Within harmonic transition-state theory on rev-vdW-DF2, HCOOH* dissociation to CHOH* and O* on the Ru(0001) surface with 1.3 preadsorbed EtCp ligands per nm² (1.59 nm² cell) (remark: this method missed its lab check on clean surfaces' barriers; an adsorbed state may be short-lived) is found to have a log10 of the reverse rate constant in s⁻¹ at 300 °C, per site at unit coverages of 2.6.
Within harmonic transition-state theory on rev-vdW-DF2, the surface step MoF6* + Si* → MoF5* + SiF* on the (321) face of molybdenum (remark: this method missed its lab check on barriers; only an estimate, as no saddle converged; a reactant or product has no intact minimum) is found to have a log10 of the reverse rate constant in s⁻¹ at 300 °C, per site at unit coverages of -12.3.
the reaction cyclo[CH2CH2CH2CHCH]* → cyclo[CH2CH2CHCHCH]* + H* on Si-terminated tetragonal MoSi2(112) was studied in harmonic transition-state theory on rev-vdW-DF2 (remark: this method missed its lab check on barriers; the surface itself rearranges), where its log10 of the reverse rate constant in s⁻¹ at 300 °C, per site at unit coverages equals 6.5.
*Al(CH3)3F → *Al(CH3)3 + *F over Rh(111) was studied in harmonic transition-state theory on optB88-vdW//rev-vdW-DF2 (remark: the same calculation in rev-vdW-DF2 missed its lab check on barriers; only an estimate, as no saddle converged), where its log10 of the reverse rate constant in s⁻¹ at 300 °C, per site at unit coverages equals 11.3.
Within harmonic transition-state theory on RPBE//rev-vdW-DF2, loss of one F atom from adsorbed SiFI3 to the surface, forming SiI3* and F*, on Si-terminated TiSi2 (C54) (111) (remark: the path may rise further; only an estimate, as no saddle converged; further bonds break past the saddle) is found to have a log10 of the reverse rate constant in s⁻¹ at 300 °C, per site at unit coverages of 2.9 and a reactive sticking coefficient at 300 °C (log10) of -12.3.